Simulation summary

Crystal  Symmetry  System  Theory  D(E) averaged from about 0.2 eV below to about 0.2 eV above EF [states/eV per atom]  ⟨vF⟩ [10⁵ m/s]
AgAu  R-3m  R-3m before relaxation  SCAN  0.265  13.37